{"compound": "Mg2LaGdSc4Pt4", "space_group": "C2/m, #12", "method": "MACE-MPA-0 (machine-learned potential)", "E_form [eV per atom]": -0.90}
{"compound": "K2ScBiTe4", "space_group": "P2/m, #10", "method": "DFT-LDA", "E_form [eV per atom]": -0.98}
{"compound": "SrAlGaB2O7", "space_group": "R3", "method": "WC", "remark": "doubtful: it includes the strain energy of another functional's geometry", "E_form [eV per atom]": -2.59}
{"compound": "Ba2SrAl2MoO9", "space_group": "P-3m1, #164", "method": "DFT (PBEsol)", "E_form [eV per atom]": -2.85}